First-principles data

Q: What does DFT (r2SCAN) give for the O atom (of those within 4 Å) whose 1s level changes most at an O vacancy (charge 0) in amorphous In-Ga-Zn-O (In:Ga:Zn = 1:3:6) (remark: such values missed their lab check; a learned potential made the glass; some sites may ionize in a larger cell; some sites include a lasting rearrangement of the glass)?
A: The average magnitude of C_Q = e²qQ/h for ¹⁷O across 33 sites is 3.43 MHz, the unsigned ¹⁷O QCC (C_Q), min. over 33 sites is 1.45 MHz, the maximum magnitude of the ¹⁷O quadrupolar coupling constant C_Q over 33 sites is 5.76 MHz, the site-to-site variation in the absolute ¹⁷O quadrupole coupling constant C_Q (1σ, 33 sites) is 1.36 MHz and the unsigned ¹⁷O QCC (C_Q), avg. of the 3 O(1 Ga, 2 Zn) sites is 4.77 MHz.

Task: estimate the LAK on r²SCAN geometries result for the O atom (of those within 4 Å) whose 1s level changes most at an O vacancy holding two H (charge 0) in gallium zinc oxide (amorphous, 1 Ga per 1 Zn) (remark: such values missed their lab check; a learned potential made the glass; some sites include a lasting rearrangement of the glass).
Answer: average magnitude of C_Q = e²qQ/h for ¹⁷O across 8 sites 4.48 MHz, unsigned ¹⁷O QCC (C_Q), min. over 8 sites 2.40 MHz, maximum magnitude of the ¹⁷O quadrupolar coupling constant C_Q over 8 sites 5.21 MHz and site-to-site variation in the absolute ¹⁷O quadrupole coupling constant C_Q (1σ, 8 sites) 0.99 MHz

Task: estimate the LAK on r²SCAN geometries result for a hydroxyl's O at interstitial H (charge -1; with two electrons trapped on metals) in amorphous In-Ga-Zn-O (In:Ga:Zn = 1:3:2) (remark: such values missed their lab check; a learned potential made the glass; some sites may ionize in a larger cell; some sites include a lasting rearrangement of the glass; most sites are probably less stable than at charge +1).
Answer: average magnitude of C_Q = e²qQ/h for ¹⁷O across 33 sites 6.06 MHz, unsigned ¹⁷O QCC (C_Q), min. over 33 sites 2.46 MHz, maximum magnitude of the ¹⁷O quadrupolar coupling constant C_Q over 33 sites 7.47 MHz, site-to-site variation in the absolute ¹⁷O quadrupole coupling constant C_Q (1σ, 33 sites) 1.11 MHz, unsigned ¹⁷O QCC (C_Q), avg. of the 8 O(1 Ga, 1 Zn) sites 6.60 MHz and ¹⁷O quadrupole coupling constant magnitude C_Q averaged over the 7 sites where the ¹⁷O bonds to 1 In, 1 Ga and 1 Zn 5.75 MHz

Q: What does DFT (r2SCAN) give for a hydroxyl's O at interstitial H (charge +1) in indium zinc oxide (amorphous, 1 In per 2 Zn) (remark: such values missed their lab check; a learned potential made the glass; some sites aren't minima in HSE06; some sites include a lasting rearrangement of the glass)?
A: The unsigned ¹⁷O QCC (C_Q), avg. of the 9 O(1 In, 2 Zn) sites is 5.32 MHz and the size of the quadrupole coupling C_Q of ¹⁷O, mean over the 6 sites where it's bonded to 3 Zn is 4.23 MHz.

Task: estimate the DFT (r2SCAN) result for a hydroxyl's O at interstitial H (charge +1) in amorphous In-Ga-Zn oxide (In:Ga:Zn = 1:2:1) (remark: such values missed their lab check; a learned potential made the glass; some sites include a lasting rearrangement of the glass).
Answer: average magnitude of C_Q = e²qQ/h for ¹⁷O across 32 sites 6.08 MHz, unsigned ¹⁷O QCC (C_Q), min. over 32 sites 4.49 MHz, maximum magnitude of the ¹⁷O quadrupolar coupling constant C_Q over 32 sites 7.89 MHz, site-to-site variation in the absolute ¹⁷O quadrupole coupling constant C_Q (1σ, 32 sites) 0.93 MHz, size of the quadrupole coupling C_Q of ¹⁷O, mean over the 8 sites where it's bonded to 2 Ga 6.77 MHz and unsigned ¹⁷O QCC (C_Q), avg. of the 5 O(1 Ga, 1 Zn) sites 5.90 MHz

Task: estimate the LAK on r²SCAN geometries result for a hydroxyl's O at an O vacancy holding two H (charge +2) in melt-quenched amorphous InGaZnO$_{4}$ (quench rate 3 K/ps) (remark: such values missed their lab check; a learned potential made the glass; some sites include a lasting rearrangement of the glass).
Answer: average magnitude of C_Q = e²qQ/h for ¹⁷O across 8 sites 5.41 MHz, unsigned ¹⁷O QCC (C_Q), min. over 8 sites 3.14 MHz, maximum magnitude of the ¹⁷O quadrupolar coupling constant C_Q over 8 sites 7.09 MHz and site-to-site variation in the absolute ¹⁷O quadrupole coupling constant C_Q (1σ, 8 sites) 1.21 MHz

Q: What does DFT (r2SCAN) give for the O atom (of those within 4 Å) whose 1s level changes most at an O vacancy (charge 0) in gallium zinc oxide (amorphous, 2 Ga per 1 Zn) (remark: such values missed their lab check; a learned potential made the glass; some sites include a lasting rearrangement of the glass)?
A: The unsigned ¹⁷O QCC (C_Q), avg. of the 3 O(1 Ga, 3 Zn) sites is 3.45 MHz.

Q: What does HSE06 on r²SCAN geometries give for a hydroxyl's O at interstitial H (charge +1) in amorphous In-Ga-Zn oxide (In:Ga:Zn = 1:4:1) (remark: such values missed their lab check; a learned potential made the glass; some sites include a lasting rearrangement of the glass)?
A: The average magnitude of C_Q = e²qQ/h for ¹⁷O across 32 sites is 6.05 MHz, the unsigned ¹⁷O QCC (C_Q), min. over 32 sites is 3.20 MHz, the maximum magnitude of the ¹⁷O quadrupolar coupling constant C_Q over 32 sites is 7.89 MHz, the site-to-site variation in the absolute ¹⁷O quadrupole coupling constant C_Q (1σ, 32 sites) is 1.20 MHz, the size of the quadrupole coupling C_Q of ¹⁷O, mean over the 7 sites where it's bonded to 2 Ga is 6.30 MHz and the unsigned ¹⁷O QCC (C_Q), avg. of the 6 O(1 Ga, 1 Zn) sites is 6.56 MHz.